| Formula | Symmetry | Theory | Remark | Result |
|---|---|---|---|---|
| wurtzite GaP | P6$_3$mc | r2SCAN with spin–orbit coupling | - | undoped Seebeck coefficient with scattering by density of states (900 K) 279 μV/K |
| BaLaCuSe2S | Cmcm | r2SCAN with spin–orbit coupling | - | undoped Seebeck coefficient with scattering by density of states (900 K) -774 μV/K |
| La$_4$N$_2$Te$_2$Se | C2/m | r2SCAN with spin–orbit coupling | The undoped crystal's own electrons and holes change the coefficient by 10 μV/K or more up to 10¹⁸ per cm³ at 900 K, and the second set's often at heavier doping and lower temperature too. Those values hang on the gap, and on giving electrons and holes the same relaxation time. r2SCAN usually makes a gap too narrow. HSE06 gives these bands a gap of 1.21 eV | undoped Seebeck coefficient with scattering by density of states (600 K) 397 μV/K; undoped Seebeck coefficient with scattering by density of states (900 K) 125 μV/K |
| alpha-As2Te3 | C2/m | HSE06 with spin–orbit coupling | - | undoped Seebeck coefficient with scattering by density of states (300 K) -697 μV/K; undoped Seebeck coefficient with scattering by density of states (600 K) -354 μV/K; undoped Seebeck coefficient with scattering by density of states (900 K) -242 μV/K |
| Au$_2$SnS$_3$ | Cmc2$_1$ | HSE06 with spin–orbit coupling | - | undoped Seebeck coefficient with scattering by density of states (900 K) 270 μV/K |
| MoZn$_7$ | Fm-3m | r2SCAN with spin–orbit coupling | The undoped crystal's own electrons and holes change the coefficient by 10 μV/K or more up to 10²¹ per cm³ at 300 K, up to 10²¹ at 600 K and up to 10²¹ at 900 K, and the second set's often at heavier doping and lower temperature too. Those values hang on the overlap, and on giving electrons and holes the same relaxation time. HSE06 gives these bands no gap | undoped Seebeck coefficient with scattering by density of states (300 K) 9 μV/K; undoped Seebeck coefficient with scattering by density of states (600 K) 16 μV/K; undoped Seebeck coefficient with scattering by density of states (900 K) 15 μV/K |
| Cu$_3$NbSe$_2$S$_2$ | Cmm2 | r2SCAN with spin–orbit coupling | - | undoped Seebeck coefficient with scattering by density of states (900 K) 267 μV/K |
| ordered ZnSnSb$_{0.5}$As$_{1.5}$ | C2 | HSE06 with spin–orbit coupling | - | undoped Seebeck coefficient with scattering by density of states (300 K) -780 μV/K; undoped Seebeck coefficient with scattering by density of states (600 K) -388 μV/K; undoped Seebeck coefficient with scattering by density of states (900 K) -255 μV/K |